{"compound": "orthorhombic intermetallic Ta2NbW3", "space_group": "Cmmm, #65", "system": "(010) surface plane, film thickness 20.4 Å", "method": "r²SCAN+D3(BJ)", "WF [eV]": 4.77}
{"compound": "intermetallic AlCu", "system": "slab cut parallel to the (010) plane, around 8 Å in thickness, indices relative to the ordered structure's axes, outermost Al exchanged for Sn", "method": "PBEsol", "density of states within about 0.2 eV of the Fermi energy [states/eV per atom]": 0.300}
{"compound": "orthorhombic SnSi3C", "space_group": "Imm2, #44", "method": "HISS", "density of states within about 0.4 eV of the Fermi energy [states/eV per atom]": 0.022}
{"compound": "cubic intermetallic TiNiCuAl", "space_group": "F-43m, #216", "method": "r2SCAN", "density of states within about 0.2 eV of the Fermi energy [states/eV per atom]": 0.479, "⟨v_F⟩ [10⁵ m/s]": 3.307}
{"compound": "monoclinic intermetallic BaIrCu", "space_group": "C2/m, #12", "method": "PBEsol", "remark": "without LO-TO splitting", "top zone-centre optical mode [1/cm]": 237}
{"compound": "CaZrN2", "space_group": "Imma", "method": "HSE06", "formation enthalpy [eV atom⁻¹]": -1.45}
{"compound": "tetragonal intermetallic ZrIn3", "space_group": "I4/mmm, #139", "system": "neutral H interstitial, In-rich limit, 36-atom supercell", "method": "PBEsol", "formation energy [eV]": 0.22}
{"compound": "ScSbS3", "space_group": "P21/m", "method": "rev-vdW-DF2", "calculated lowest direct band-gap energy E_dir [eV]": 1.000}
{"compound": "TaPdZn2", "space_group": "P4/mmm", "method": "r²SCAN+SOC", "density of states within about 0.4 eV of the Fermi energy [states/eV per atom]": 0.407}
{"compound": "monoclinic lithium tantalum oxide Li3TaO4", "space_group": "C2/m, #12", "system": "neutral Ta vacancy, 48-atom simulation cell", "method": "revPBE0", "calculated E_LUMO − E_HOMO [eV]": 0.000, "net magnetic moment of the simulation cell (spin only) [μB]": 5, "largest on-site spin moment [μB]": 0.994}
{"compound": "trigonal S", "space_group": "P32, #145", "method": "r²SCAN+D3(BJ)", "cell parameter a [Å]": 7.558, "c [Å]": 4.366}
{"compound": "orthorhombic indium bromide InBr2", "space_group": "Pnna, #52", "method": "TM", "calculated largest gap near E_F [eV]": 2.370, "calculated E_LUMO − E_HOMO [eV]": 2.370}
{"compound": "hexagonal intermetallic Nb2RuAl3", "space_group": "P63/mmc, #194", "method": "PET-MAD-S 1.6 (machine-learned potential)", "formation enthalpy [eV atom⁻¹]": -0.55}
{"compound": "LaGa6Al", "space_group": "P4/mmm", "system": "Sn substituting for Ga (next to 2 Al and 3 Ga), 1 in 24", "method": "SOGGA", "remark": "doubtful: it includes the strain energy of another functional's geometry", "substitution energy [eV]": 0.46}
{"compound": "MgAgAs-type PtLuSb", "system": "substitutional Au on the Pt site, on 1 of 8 sublattice sites", "method": "HSE06", "calculated largest gap near E_F [eV]": 0.220, "calculated E_LUMO − E_HOMO [eV]": 0.000}
{"compound": "HfTe3", "space_group": "P21/m", "system": "Ti substituting for Hf, 1 in 8", "method": "r2SCAN", "density of states within about 0.4 eV of the Fermi energy [states/eV per atom]": 0.292}
{"compound": "rubidium beryllium phosphide Rb4BeP2", "system": "slab cut parallel to the (11-20) plane, around 9 Å in thickness, indices relative to the ordered structure's axes, outermost Be exchanged for Mg", "method": "HSE06", "calculated bandgap [eV]": 0.82}
{"compound": "wolframite-type WMgO4", "system": "(001) surface plane, film thickness 7.4 Å", "method": "PBEsol", "E_vac − E_CBM [eV]": 4.12}
{"compound": "rhombohedral palladium nickel germanide Pd2NiGe4", "space_group": "R-3m, #166", "system": "(11-20) surface plane, film thickness 9.6 Å", "method": "HISS", "density of states within about 0.2 eV of the Fermi energy [states/eV per atom]": 0.349}
{"compound": "trigonal intermetallic CoPt2Ni3", "space_group": "P3m1, #156", "system": "(11-20) surface plane, film thickness 5.3 Å", "method": "HSE06", "calculated bandgap [eV]": 0.00}
{"compound": "rhombohedral Al6C3N2", "space_group": "R-3m, #166", "system": "substitutional Mn on the Al site (next to 1 C and 3 N), on 1 of 24 sublattice sites", "method": "r²SCAN+rVV10", "net magnetic moment of the simulation cell (spin only) [μB]": 4, "largest on-site spin moment [μB]": 3.734}
{"compound": "monoclinic iridium platinum germanide IrPtGe2", "space_group": "P21/m, #11", "method": "WC", "density of states within about 0.2 eV of the Fermi energy [states/eV per atom]": 0.164}
{"compound": "tetragonal PbCs2Cl2Br2", "space_group": "I4/mmm, #139", "system": "(001) surface plane, film thickness 8.9 Å", "method": "PBEsol", "valence band maximum below the vacuum level [eV]": 4.94}
{"compound": "TaPd3", "space_group": "P63/mmc", "system": "(10-11) surface, 13.2 Å film", "method": "HSE03", "WF [eV]": 4.16}